DFT results

Calculations on As replacing Cd (As_Cd) in wurtz-stannite CdAg₂SiS₄ (1 in 4) with PBEsol yield a net spin moment of the cell of 1 μB and a largest spin moment on one atom of 0.279 μB.
With r²SCAN, we obtain for I substituting for Se (7-fold site) in Rb2SrSn2Se4 (C2/m) (1 in 12) a net spin moment of the cell of 1 μB and a largest spin moment on one atom of 0.273 μB.